DFT results

* amorphous oxide of Ga and Zn in the atomic ratio 1:5, O atom (bonded to 4 Zn; 3.97 Å from the defect) at interstitial H (charge -1; as a hydroxyl; nearest metals Zn at 2.4 Å, Zn at 2.4 Å, Zn at 2.6 Å, Zn at 2.6 Å and Zn at 3.3 Å): r²SCAN (remark: such values missed their lab check; a learned potential made the glass; it may ionize in a larger cell; metals trap two of the electrons, and in HSE06 such forms are almost never as stable as charge +1; includes a lasting rearrangement of the glass; the sign means little, as η is near 1) ¹⁷O quadrupole coupling C_Q (eQV_zz/h) 2.26 MHz, quadrupole asymmetry parameter η 0.90
* dissociation of adsorbed CCH₂CH₂CCCHCHC into adsorbed CCHCH₂CCCHCHC and H on Ru(0001): harmonic transition-state theory on r²SCAN+rVV10//rev-vdW-DF2 (remark: the same calculation in rev-vdW-DF2 missed its lab check on barriers) 200 °C forward rate constant, log10(k/s⁻¹) 9.2, 300 °C forward rate constant, log10(k/s⁻¹) 9.8, 400 °C forward rate constant, log10(k/s⁻¹) 10.3, log10 k_b (s⁻¹ per site, unit coverages) at 300 °C 7.2
* gas-phase dissociation OEt⁺ (rearranged) → MeCHO + H⁺, parent molecule: ethoxyl radical: ωB97M-V//ωB97X-D3(BJ) (remark: not checked against measurements) energy of dissociation at 0 K 7.89 eV
* the reactant complex of the gas-phase reaction Al(CH3)3 + SiH3OSiOSiH3 → Al(Si(CH3)(OSiH3)2)(CH3)2, singlet; second reactant: a molecular model of a twofold Si, which is a silylene; surface modeled: silica: ωB97X-D3(BJ) entropy change from the isolated reactants at 298 K and 1 bar -183.7 J/(mol K), Al–O bond length (additional bond between the reactants) 1.91 Å, bond order (Mayer) of the additional Al···O bonding interaction between the reactants 0.52, sum of Hirshfeld atomic charges Σq over the fragment from reactant 1 -0.05 e
* TiC (titanium carbide) [Fm-3m], random substitution of carbon by chlorine, 6% of C sites, equivalent to 2.9 per 100 total lattice sites: PBEsol shortest Cl–Cl distance 2.90 Å, minimum Cl–C nearest-neighbor distance 2.98 Å, minimum Cl–Ti nearest-neighbor distance 2.24 Å, shortest C–C distance 2.98 Å, minimum C–Ti nearest-neighbor distance 1.98 Å, shortest Ti–Ti distance 2.79 Å
* the 180° domain wall on (21-30) in wurtzite AgI, an IDB* with a kink every 2½ cells, whose step moves those kinks: r²SCAN+rVV10 (remark: not checked against measurements) ΔP across the domain wall 43.6 μC cm⁻²
* 4H-SiC [P63mc], interstitial C next to interstitial H, 4H polytype, charge 0, spin 1/2, about Cs symmetry: PBEsol on HSE06 geometries summed spin population Σρ(C) 0.78 electrons, summed spin population Σρ(H) 0.01 electrons, summed spin population Σρ(Si) 0.21 electrons
* a-BN (sp²), one Ar atom, lowest-energy site in one cell, centered 3.17 Å from the nearest atom of the pristine glass, shortest contact Ar–B 3.17 Å: PBE0-D3(BJ) on r²SCAN+rVV10 geometries (remark: not checked against measurements; the glass is a bond-switching model) incorporation energy E_inc (free-gas reference, negative means bound) -0.29 eV
* amorphous InGaZnO4 of low density (5.53 g/cm³), O atom (bonded to 1 Ga and 3 Zn; 3.14 Å from the defect) at an O vacancy holding one H (charge -1; as H on metal; the missing O was bonded to 1 Ga and 3 Zn; nearest metals Zn at 2.0 Å, Ga at 2.2 Å, Zn at 2.5 Å, Zn at 2.5 Å and Zn at 2.7 Å): HSE06 on r²SCAN geometries (remark: such values missed their lab check; a learned potential made the glass; it may ionize in a larger cell; metals trap two of the electrons, and in HSE06 such forms are almost never as stable as charge +1) ¹⁷O quadrupole coupling C_Q (eQV_zz/h) 3.02 MHz
* H-terminated Si(100)-(2×1) (one H per dimer atom), F atom (in F2S; bonded to S; one of 2 alike) of reacted SF4 (split into F2S (on Si) and 2 × F (on Si)), surface concentration Γ = 0.85 nm⁻²: HSE06 ΔSCF on r²SCAN+rVV10 geometries (remark: not checked against measurements; other products may be lower) F 1s CLS w.r.t. site-averaged S-bound F in SF₄(g) -4.81 eV
* OH-terminated amorphous Al₂O₃ (7.2 OH nm⁻²), reaction O-[C3H9Si]* + GaMe3 → O-GaMe2* + [C3H9Si]Me (GaMe3 = trimethylgallium) at a full inhibitor layer of (dimethylamino)trimethylsilane (bound by SiMe3(NMe2) + H* → SiC3H9* + C2H7N; 2.7 per nm²), lateral cell area 1.11 nm², under 10 Pa of gas: transition-state theory on r²SCAN+rVV10 (remark: not checked against measurements; one patch of a glass that a learned potential made; the slab has a lower form; with estimated vibrations) log10 of the net turnover frequency in s⁻¹ at 150 °C, neglecting competing reactions -16.6, log10 of the net turnover frequency in s⁻¹ at 250 °C, neglecting competing reactions -13.8, log10 of the net turnover frequency in s⁻¹ at 350 °C, neglecting competing reactions -11.9
* t-hafnium oxide, carbon interstitial: DD-RSH-CAM shortest C–O bond length, q = +4 1.35 Å, shortest C–O bond length, q = +2 1.27 Å, shortest C–O bond length, q = 0 1.41 Å
* La3Pd4Si4 [Immm], r2SCAN structure, axes a < b < c: r²SCAN resistivity–mean free path product for transport along a, constant-λ approximation 12.9 ×10⁻¹⁶ Ω m², b-axis ρ₀λ figure of merit in the constant-mean-free-path approximation 15.7 ×10⁻¹⁶ Ω m², product of bulk resistivity and electron mean free path for current along c, with constant mean free path 27.3 ×10⁻¹⁶ Ω m², ρ·λ (constant-MFP model, with ρ taken as 3/Tr σ) 16.9 ×10⁻¹⁶ Ω m²
* gaseous triisobutylaluminium (Al(iBu)3), C atom (bonded to 2 H, C and Al; one of 3 alike), free molecule: r²SCAN+rVV10 bonded C–H distance 1.10 Å, d_C-C 1.54 Å, bonded C–Al distance 1.97 Å
* free pair of neutral gallium and xenon atoms, lowest state found, E(AB) − E(A) − E(B): scalar-relativistic Hartree-Fock (remark: not checked against measurements) interatomic potential at 0.7 Å 809.4 eV, interatomic potential at 0.8 Å 494.9 eV, interatomic potential at 0.9 Å 305.1 eV, interatomic potential at 1 Å 193.3 eV, interatomic potential at 1.1 Å 127.1 eV, interatomic potential at 1.2 Å 86.39 eV
* β-Si₃N₄(0001) (θ_F = 6.0 nm⁻², θ_NH = 6.0 nm⁻²), ligand transfer F* + SiCl4 → Cl* + SiFCl3, which hands Cl to a top Si atom (originally bonded to 3 N and 1 F), cell area 1.50 nm²: r²SCAN+rVV10 (remark: not checked against measurements) reactant adsorption energy before reaction (negative means binding) -0.39 eV, ΔE_rxn (separated reactants → separated products) 0.12 eV, ΔE from separated reactants to adsorbed products, prior to desorption -0.32 eV, desorption energy (E_des) of the gas-phase product 0.44 eV